DFT results

Calculations on the (010) surface of Mn2CrSbO6 in P21/c (ending in 2 O over MnO, from the bulk band edges) with HSE06 yield a conduction band minimum below the vacuum level of 2.71 eV.

Calculations on the (10-1) surface of BiMnO(PO4) in P21/c (ending in O over O, O and BiMn, from the bulk band edges) with r2SCAN+U yield a conduction band minimum below the vacuum level of 2.29 eV.

With HSE06, we obtain for a (0 1 3)-oriented surface of weberite-type GaMgAg2F7 (2 F termination above F and F, from the bulk band edges) a conduction band minimum below the vacuum level of 4.14 eV.

With HSE06, we obtain for a (1 1 0)-oriented surface of tetragonal Cd2GeSiAs4 in I-4 (As termination above CdGe, from the bulk band edges) a conduction band minimum below the vacuum level of 4.19 eV.

Calculations on the (01-12) surface of Ba3W2O9 in R-3c (ending in O over BaO, from the bulk band edges) with r2SCAN yield a conduction band minimum below the vacuum level of 2.40 eV.

Calculations on the (20-1) surface of Cu2Ga2SeS3 in C2 (ending in Cu over S, from the bulk band edges) with r2SCAN yield a conduction band minimum below the vacuum level of 4.09 eV.

Calculations on a (1 0 0)-oriented surface of CuAu-ordered GaInP2 (InP termination above GaP, from the bulk band edges) with r2SCAN yield a conduction band minimum below the vacuum level of 3.83 eV.

Calculations on a (10-10)-oriented surface of hexagonal Sr3Ba3As2P4 in P-62m (Ba termination above 2 P, from the bulk band edges) with r2SCAN+rVV10 yield a conduction band minimum below the vacuum level of 1.95 eV.

Calculations on a (1 0 0)-oriented surface of orthorhombic NiCu2O3 in Pmmn (NiCu2O3 termination above NiCu2O3, from the bulk band edges) with r2SCAN+U yield a conduction band minimum below the vacuum level of 4.01 eV.

With r2SCAN+rVV10, we obtain for a (0 1 0)-oriented surface of orthorhombic SnAg2BaSe4 in I222 (2 Se termination above BaAg2Sn, from the bulk band edges) a conduction band minimum below the vacuum level of 4.38 eV.

With HSE06, we obtain for a (1 0 0)-oriented surface of tetragonal ZnCdTe2 in P-4m2 (ZnTe termination above CdTe, from the bulk band edges) a conduction band minimum below the vacuum level of 3.86 eV.

Calculations on the (110) surface of brannerite-type CuV2O6 in C2/m (ending in O over O and V, from the bulk band edges) with r2SCAN yield a conduction band minimum below the vacuum level of 6.04 eV.

With r2SCAN, we obtain for the (110) surface of GeAs2O7 in P-1 (ending in half a plane of O over As, from the bulk band edges) a conduction band minimum below the vacuum level of 6.36 eV.

With r2SCAN, we obtain for a (1 0 1)-oriented surface of tetragonal ZrAg2F6 in P4_2/mnm (AgF termination above F, from the bulk band edges) a conduction band minimum below the vacuum level of 3.66 eV.

With r2SCAN+U, we obtain for a (0 1 0)-oriented surface of orthorhombic BaMnF4 (barium manganese fluoride) in Cmc2_1 (F termination above F and Ba, from the bulk band edges) a conduction band minimum below the vacuum level of 1.56 eV.

With HSE06, we obtain for a (0 0 1)-oriented surface of tetragonal In3AgP2Se2 in P-4m2 (half a layer of Ag termination above Se, from the bulk band edges) a conduction band minimum below the vacuum level of 4.56 eV.

With r2SCAN+rVV10, we obtain for a (1 -1 1)-oriented surface of triclinic C3H9AsN6O4 in P-1 (H termination above O, from the bulk band edges) a conduction band minimum below the vacuum level of 2.05 eV.

Calculations on a (01-18)-oriented surface of rhombohedral CdHgS2 in R3m (CdHgS2 termination above CdHgS2, from the bulk band edges) with HSE06 yield a conduction band minimum below the vacuum level of 5.17 eV.

With HSE06, we obtain for a (1 0 0)-oriented surface of monoclinic VSrN2 in P2_1/c (Sr termination above N, from the bulk band edges) a conduction band minimum below the vacuum level of 0.26 eV.

With r2SCAN+U, we obtain for a (0 2 1)-oriented surface of orthorhombic Fe4Sr4O11 in Cmmm (Sr4O4 termination above O, from the bulk band edges) a conduction band minimum below the vacuum level of 2.59 eV.

Calculations on a (1 1 0)-oriented surface of cubic Cd3MgTe4 in P-43m (MgCdTe2 termination above Cd2Te2, from the bulk band edges) with r2SCAN+rVV10 yield a conduction band minimum below the vacuum level of 4.04 eV.

Calculations on a (0 0 1)-oriented surface of orthorhombic SrGa2Se4 (strontium selenogallate) in Cccm (half a layer of Sr termination above Se, from the bulk band edges) with r2SCAN+rVV10 yield a conduction band minimum below the vacuum level of 2.28 eV.

With r2SCAN+rVV10, we obtain for a (1 1 0)-oriented surface of monoclinic GaAgTeSe in Cc (Te termination above Ga, from the bulk band edges) a conduction band minimum below the vacuum level of 4.52 eV.

Calculations on a (1 0 -1)-oriented surface of monoclinic NbInSr2O6 in P2_1/c (O termination above O and O, from the bulk band edges) with r2SCAN yield a conduction band minimum below the vacuum level of 2.42 eV.